Crystal, Space group, Case, Functional, Remark, Fermi surface area (both spin channels included) [Å⁻²], Average carrier speed at the Fermi level [×10⁵ m/s], "g(EF), electronic density of states per atom at the Fermi level [states/(eV atom)]"
Hf2Si, I4/mcm, -, RPBE, not checked against measurements, 15.6, 4.91, 0.466
B2 BeCu, -, -, HSE06, not checked against measurements, 48.2, 14.3, 0.200
C49 HfSi2, Cmcm, -, TASK, not checked against measurements, 13.2, 7.74, 0.186
CaCu2Si2, I4/mmm, -, HSE06, not checked against measurements, 24.7, 10.1, 0.248
MnP-type PdSi, Pnma, -, r2SCAN + SOC, not checked against measurements, 22.0, 8.35, 0.251
PtMo, Pmma, -, r2SCAN (VASP), not checked against measurements, 30.6, 5.41, 0.675
Ru2YSi2, I4/mmm, -, RPBE, not checked against measurements, 22.7, 5.52, 0.466
B2 ReTi, -, -, RPBE, not checked against measurements, 47.7, 7.31, 0.764
Ag2LiGe, Fm-3m, -, TASK, not checked against measurements, 26.2, 11.7, 0.228
Heusler SnNi2Li, -, -, r2SCAN, not checked against measurements; the lattice has imaginary phonons at 295 K in one or more functionals, 41.7, 6.29, 0.573
WAl5, P6322, -, LAK, not checked against measurements, 12.6, 8.42, 0.154
PdCd, P4/mmm, -, PBEsol, not checked against measurements, 26.2, 11.8, 0.235
cubic Laves phase YAl2, -, -, r2SCAN + SOC, not checked against measurements, 17.5, 4.97, 0.578
PbPt, P63/mmc, -, RPBE, not checked against measurements, 28.3, 8.46, 0.557
Ga3Ni5, Cmmm, a < b setting, r2SCAN + SOC, not checked against measurements, 23.4, 4.37, 0.472
BeAu2, I4/mmm, -, TASK, not checked against measurements, 34.3, 14.3, 0.222